First-principles data

| Compound | Case | Functional | Remark | ¹⁷O QCC (C_Q) [MHz] |
|---|---|---|---|---|
| low-density a-InGaZnO₄ model with ρ = 5.24 g·cm⁻³ | O atom (bonded to 1 In and 2 Ga at 1.86 to 2.25 Å), quenched, defect-free, sample ID 6 | HSE06 on r2SCAN geometries | such values missed their lab check; a learned potential made the glass | 5.91 |